Computed values

3C-silicon carbide (#216), Y dopant on a C site, charge +3, Y relaxed off the site, no free-carrier scattering, 1e20 defects/cm³
functional: HSE06 (partly with r²SCAN force constants) + T-matrix and Boltzmann transport
remark: the same calculation in r2SCAN missed its lab check on dopants that give free carriers; may not be converged in the phonon mesh; from a small supercell, whose images affect the defect strongly
lattice thermal conductivity at 300 K (with only the defect's mass change): 223 W/(m K)